ZnCd2O3 (Cmc21, #36) / hybrid DFT (HSE06) / calculated direct band gap 1.42 eV / calculated Eg (with SOC) 1.40 eV / ρ 6.38 g/cc / energy relative to competing phases 14 meV per atom